Simulation summary

## RbCuCoSe3 [P21/m]
r²SCAN results
real part of the dielectric constant at a wavelength of 633 nm: 7.1
imaginary part of the dielectric function at 633 nm: 11

## SrMgIn3 [I-4m2]
r²SCAN results
real part of the dielectric constant at a wavelength of 633 nm: 0.11
imaginary part of the dielectric function at 633 nm: 30

## Y₃Zr₂NbN₆ [C2/m]
r²SCAN results
real part of the dielectric constant at a wavelength of 633 nm: -7.2
imaginary part of the dielectric function at 633 nm: 3.8

## SrCaLa₂S₄ [P2/m]
r2SCAN+rVV10 results
real part of the dielectric constant at a wavelength of 633 nm: 1.5
imaginary part of the dielectric function at 633 nm: 1.6